DFT results

We ran DFT (r2SCAN) on a Na$_\text{Ga}$ center in GaN (gallium mononitride) (-1 charge state, slightly distorted from C3v to Cs) and found that its average Na–N bond length over 4 bonds to the defect Na is 2.197 Å and its net spin magnetic moment is 1 μB.